Simulation summary

monoclinic AuFO (C2/c) by HSE06 → computed band gap 2.60 eV
monoclinic MgO₆V₂ (C2/m) by PBE0 → computed band gap 5.05 eV
Pt3In8 (Pm-3m) by r2SCAN+rVV10 → computed band gap 0.00 eV
trigonal CaCuI₆Y (P312) by DD-r2SCANH with spin-orbit coupling → computed band gap 3.79 eV
hexagonal Li₂PtSi₃ (P6̄m2) by r²SCAN → computed band gap 0.00 eV
trigonal BC₃PSi₃ (P3m1) by r²SCAN → computed band gap 0.85 eV
monoclinic AlCr₂O₈Tl (C2/m) by r²SCAN → computed band gap 2.61 eV
YGeCl5 (P21/m) by HSE06 → computed band gap 4.97 eV
monoclinic As₂Se₂Te (P2₁/c) by HSE06 → computed band gap 1.64 eV; vs experimental value: As2Se2Te (amorphous): optical gap = 1.0 eV (298 K, photon energy where absorption coefficient is about 8 cm-1, optical transmission)
hexagonal Al₃Ga₃ThU (P6̄m2) by r²SCAN → computed band gap 0.00 eV
rhombohedral BaCu₇Sc₂ (R3̄m) by r²SCAN → computed band gap 0.00 eV
tetragonal Ba₃N₂OZn (P4/mmm) by HSE06 → computed band gap 1.25 eV
monoclinic O₃Rb₂Zn₂ (P2₁/c) by HSE06 → computed band gap 3.10 eV
tetragonal Be₂La₂O₇Sn (P4̄2₁m) by r²SCAN → computed band gap 3.63 eV
tetragonal SiTeTh (P4/nmm) by r2SCAN+rVV10 → computed band gap 0.00 eV
tetragonal Cu₄Nb₅Si₄ (I4/m) by r²SCAN → computed band gap 0.00 eV